DFT results

the study of doping limits (r2SCAN, against HSE06's band edges) run on zinc(II) selenide finished: upper limit of the Fermi level under n-type doping, measured down from the CBM = -0.147 eV, p-type Fermi-level pinning energy above the valence-band maximum = -0.47 eV
the study of doping limits (r2SCAN, against HSE06's band edges) run on chalcopyrite magnesium silicon diphosphide (I-42d) finished: upper limit of the Fermi level under n-type doping, measured down from the CBM = -0.44 eV, p-type Fermi-level pinning energy above the valence-band maximum = 0.29 eV
the study of doping limits (r2SCAN, against HSE06's band edges) run on BaBe2N2 (I4/mcm) finished: upper limit of the Fermi level under n-type doping, measured down from the CBM = -1.22 eV
the study of doping limits (r2SCAN, against HSE06's band edges) run on Na2PdS2 (Cmc21) finished: upper limit of the Fermi level under n-type doping, measured down from the CBM = -0.117 eV, p-type Fermi-level pinning energy above the valence-band maximum = -0.60 eV